1. hexagonal HfVN$_{2}$ in P-6, no. 174: PBEsol enthalpy of formation -1.30 eV/atom
2. rhombohedral Hg$_{4}$Se$_{3}$Te in R3m, no. 160: PBEsol enthalpy of formation -0.18 eV/atom
3. tetragonal MgZn$_{4}$Te$_{4}$S in I-4, no. 82: PBEsol enthalpy of formation -0.54 eV/atom
4. trigonal SrCaAu$_{2}$Al$_{2}$ in P-3m1, no. 164: SevenNet-0 (machine-learned potential) enthalpy of formation -0.62 eV/atom
5. tetragonal Ta$_{2}$ZrC$_{3}$ in P4/nmm, no. 129: BEEF-vdW enthalpy of formation -0.73 eV/atom
6. orthorhombic Nb$_{2}$BC in Amm2, no. 38: r2SCAN+rVV10 enthalpy of formation -0.42 eV/atom
7. hexagonal MnGa$_{2}$Al$_{6}$ in P-62m, no. 189: AM05 enthalpy of formation -0.09 eV/atom
8. hexagonal ScGa$_{2}$ in P6/mmm, no. 191: PET-MAD-S 1.6 (machine-learned potential) enthalpy of formation -0.60 eV/atom
9. orthorhombic iron(III) tantalate (FeTaO$_{4}$) in F222, no. 22: N12 enthalpy of formation -2.06 eV/atom
10. trigonal PbSi$_{4}$C$_{4}$Sn in P3m1, no. 156: HSE06 enthalpy of formation 0.22 eV/atom
11. hexagonal ScTaB$_{4}$ in P6/mmm, no. 191: RPA@r2SCAN enthalpy of formation -0.90 eV/atom
12. delafossite copper gallium oxide in R-3m, no. 166: SCAN (remark: doubtful: it includes the strain energy of another functional's geometry) enthalpy of formation -1.54 eV/atom
13. rhombohedral NaAuH$_{2}$ in R-3m, no. 166: r2SCAN enthalpy of formation -0.24 eV/atom
14. monoclinic Cs$_{4}$AuIBrCl in P2/m, no. 10: mBEEF enthalpy of formation -1.67 eV/atom
15. cubic Mg$_{2}$LuAg in F-43m, no. 216: PBEsol enthalpy of formation -0.14 eV/atom
16. orthorhombic YNi$_{3}$Si$_{2}$ in Cmmm, no. 65: HSE06 (remark: doubtful: it includes the strain energy of another functional's geometry) enthalpy of formation -0.72 eV/atom